Computed values

At the DFT-PBE level, Ge2SiN4 in No. 9 (+3.6% shear deformation between [100] and [010]) shows a mean distance to the nearest neighbour of 1.792 Å, a shortest distance from Si to its first shell of neighbours of 1.749 Å and a longest distance from Si to its first shell of neighbours of 1.798 Å.